α-cristobalite SiO₂(101) surface with 4.9 single silanol groups per nm², band of the Si-O stretch of OH bonded to Si (mixed with the motion of the slab's own bonds; the higher in wavenumber of 2 such; one mode per cell) at the reacting site after the step O-H* + MoOCl4 → O-MoOCl3* + HCl, 1.6 nm² cell / rev-vdW-DF2 (remark: the product may have lower forms) / mean bond length ⟨r⟩ of the stretching bonds 1.631 angstrom
(NH₂ + H)/AlN(101̄0) at full coverage (one NH₂ atop each surface Al, one H atop each surface N), band of the symmetric N-H stretch of weakly hydrogen-bonded NH2 bonded to Al (one mode per cell) at the reacting site after the step N-H* + Hf(NMe2)4 → N-Hf(NMe2)3* + HNMe2, 0.9 nm² cell / PBEsol (remark: the product may have lower forms) / mean bond length ⟨r⟩ of the stretching bonds 1.025 angstrom
clean Si0.5Ge0.5(001)-2×1, band of the Si-H stretch of SiH bonded to two Ge and Si (one mode per cell) at the reacting site after the step SiH4(g) → SiH3* + H* (at the two atoms of one dimer (bare Si and bare Si)), 2.5 nm² cell / r²SCAN+rVV10 (remark: the product may have lower forms) / mean bond length ⟨r⟩ of the stretching bonds 1.493 angstrom / interatomic force constant along the bond axis, from the Cartesian Hessian 16.1 eV/Å²
clean Si(001)-2×1, band of the symmetric C-H stretch of CH3 bonded to Si (one mode per cell) at the reacting site after the step SiH3CH3(g) → SiH2CH3* + H* (at the two atoms of one dimer (bare Si and bare Si)), 2.4 nm² cell / rev-vdW-DF2 (remark: the product may have lower forms) / mean bond length ⟨r⟩ of the stretching bonds 1.102 angstrom
(0001) face of 4H-SiC with each surface silicon capped by a single hydrogen atom, band of the Si-H stretch of SiH bonded to three C (the lower in wavenumber of 2 such; 2 modes per cell) at the reacting site after the step Si-H* + HfCl4 → Si-HfCl3* + HCl, 1.0 nm² cell / PBEsol (remark: the product may have lower forms) / mean bond length ⟨r⟩ of the stretching bonds 1.547 angstrom
hydroxyl-covered (0001) face of alpha-Al₂O₃ with 15.3 bridged OH groups/nm², band of the O-H stretch of OH bonded to two Al (the higher in wavenumber of 2 such; 2 modes per cell) at the reacting site before the step O-H* + MoOCl4 → O-MoOCl3* + HCl, 1.4 nm² cell / r²SCAN+rVV10 / mean bond length ⟨r⟩ of the stretching bonds 0.957 angstrom / interatomic force constant along the bond axis, from the Cartesian Hessian 51.1 eV/Å²
β-Si3N4(0001) with 6.0 NH2 and 6.0 NH per nm², band of the Si-N stretch of NH2 bonded to Si (mixed with the motion of the slab's own bonds; 2 modes per cell) at the reacting site before the step N-H* + Hf(MeCp)2Me(OMe) → N-Hf(MeCp)2(OMe)* + CH4, 1.5 nm² cell / r²SCAN+rVV10 / mean bond length ⟨r⟩ of the stretching bonds 1.728 angstrom / interatomic force constant along the bond axis, from the Cartesian Hessian 20.2 eV/Å² / relative weight of the specified vibration in the band 69 %
Ru(0001) (clean), band of the Mo-Cl stretch of Cl bonded to Mo and Ru (mixed with the Ru-Cl stretch of Cl bonded to Mo and Ru; one mode per cell) at the reacting site after the step MoO2Cl2 → MoOCl2* + O*, 1.0 nm² cell / PBEsol (remark: the product may have lower forms) / mean bond length ⟨r⟩ of the stretching bonds 2.366 angstrom
Ge(110) covered with hydrogen except at the reacting site, band of the Ge-H stretch of GeH bonded to three Ge (2 modes per cell) at the reacting site before the step Si2H6(g) → Si2H5* + H* (at two bonded surface atoms (bare Ge and bare Ge)), 1.4 nm² cell / PBEsol / mean bond length ⟨r⟩ of the stretching bonds 1.555 angstrom
fluorinated anatase TiO2(101), with 5.2 terminal F and 5.2 bridging F per nm², band of the Ti-F stretch of F bonded to Ti (one mode per cell), 1.2 nm² cell / PBEsol / mean bond length ⟨r⟩ of the stretching bonds 1.745 angstrom
bare GaAs(110), band of the Ga-Cl stretch of Cl bonded to Ga (one mode per cell) at the reacting site after the step HfCl4 → HfCl3* + Cl*, 1.4 nm² cell / PBEsol (remark: the product may have lower forms) / mean bond length ⟨r⟩ of the stretching bonds 2.194 angstrom
a-Si₂N₂O surface (1.7 NH₂ nm⁻², 3.4 OH nm⁻², 3.4 NH nm⁻²), band of the O-H stretch of hydrogen-bonded OH bonded to Si (the higher in wavenumber of 2 such; one mode per cell), 1.2 nm² cell / r²SCAN+rVV10 (remark: one small patch, and a learned potential made the glass) / mean bond length ⟨r⟩ of the stretching bonds 0.968 angstrom / interatomic force constant along the bond axis, from the Cartesian Hessian 45.2 eV/Å² / hydrogen-bonding distance r(H···O) 1.83 angstrom